[LDA] ordered Sn0.375Ge0.625 (Cm, no. 8), Al at the Sn position (Al_{Sn}) (site 3 of 3), sublattice concentration 1/12: energy of substitution = -0.01 eV
[rVV10] 4H-SnS2 (P63mc), Sc substituting for Sn, 1 in 8: energy of substitution = -2.62 eV
[SevenNet-l3i5 (machine-learned potential)] Y2FeZnC (P4/mmm, no. 123), Ni at the Fe position (Ni_{Fe}), sublattice concentration 1/6: energy of substitution = -0.43 eV
[PBEsol] HfPdCu (P4/nmm, no. 129), Ag at the Pd position (Ag_{Pd}), sublattice concentration 1/8: energy of substitution = 1.22 eV
[r2SCAN] SrMg2Pd (Cmcm, no. 63), Ca at the Sr position (Ca_{Sr}), sublattice concentration 1/8: energy of substitution = -0.03 eV
[BEEF-vdW] ScZrRuIn (P4mm, no. 99), Ti at the Sc position (Ti_{Sc}), sublattice concentration 1/8 (remark: doubtful: it includes the strain energy of another functional's geometry): energy of substitution = 0.66 eV
[MACE-MPA-0 (machine-learned potential)] MoRu3Al2 (P4/mmm, no. 123), Ni at the Al position (Ni_{Al}), sublattice concentration 1/8: energy of substitution = 2.15 eV
[r2SCAN] HP2-silicon disulfide, Ir at the Si position (Ir_{Si}) (site 1 of 3), sublattice concentration 1/12: energy of substitution = 3.07 eV